DFT results

Formula  System  Functional  Remark  Result
non-crystalline Al$_2$O$_3$ with 7.2 surface OH groups per square nanometer  inhibitor layer of benzotriazole (bound by benzotriazole + OH* → C6H4N3* + H2O), 1.11 nm² cell  optB88-vdW//r²SCAN+rVV10  r2SCAN+rVV10 missed its lab check on layers' densities and losses; one patch of a glass that a learned potential made; the slab has a lower form  saturation uptake per unit area, until sites run out or further molecules gain over 0.8 eV less than the first 3.6 molecules per nm²
non-crystalline SiO$_2$ with 4.1 surface OH groups per square nanometer  inhibitor layer of HCOOH (bound by HCOOH + OH* → CHO2* + H2O), 1.45 nm² cell  rev-vdW-DF2//r²SCAN+rVV10  r2SCAN+rVV10 missed its lab check on layers' densities and losses; one patch of a glass that a learned potential made; the full layer is unfavourable at 200 °C and 100 Pa; the slab has a lower form  saturation uptake per unit area, until sites run out or further molecules gain over 0.6 eV less than the first 4.1 molecules per nm²